Computed values

Within PBEsol ΔSCF on r2SCAN+rVV10 geometries, a surface Ti atom (bonded to 5 N, and to Cl of the adsorbate; 0.1 Å above the adsorbate-free surface's top heavy atom) beside the adsorbed product of the step TiCl4 → TiCl3* + Cl* on clean TiN(100) surface (coverage 0.86 × 10¹⁴ cm⁻²) (remark: its lab check passed, but had no case like this; not fully relaxed in its magnetic state; the product may have lower forms) is found to have a ΔE_B(Ti 2p3/2) relative to the substrate line of 0.49 eV.
A surface Ti atom (bonded to 5 O, and to I of the adsorbate; 1.5 Å below the adsorbate-free surface's top heavy atom) beside reacted SiH2I2 (split into H2ISi (on O) and I (on Ti)) on hydroxylated (001) face of anatase-phase TiO2 bearing 4.7 terminal OH groups per square nanometer (coverage 0.78 × 10¹⁴ cm⁻²) was studied in PBEsol ΔSCF on r2SCAN+rVV10 geometries (remark: its lab check passed, but had no case like this; the real surface's full reconstruction is left out; other products may be lower; less sure for a transition metal in a compound), where its ΔE_B(Ti 2p3/2) relative to the substrate line equals -0.40 eV.
Within r2SCAN ΔSCF on r2SCAN+rVV10 geometries, a surface Ti atom (bonded to 8 Si, and to O of the adsorbate; 0.1 Å above the adsorbate-free surface's top heavy atom; one of 2 alike) beside intact adsorbed Ti(OiPr)4 on bare C54-TiSi2(001) (coverage 0.64 per nm²) (remark: its lab check passed, but had no case like this; the thin slab distorts; the surface is metastable, as it has a lower form) is found to have a ΔE_B(Ti 2p3/2) relative to the substrate line of 0.90 eV, an initial-state term of ΔE_B(Ti 2p3/2) relative to the substrate line of 1.18 eV and a final-state contribution to the Ti 2p3/2 core-level shift relative to the substrate peak of -0.28 eV.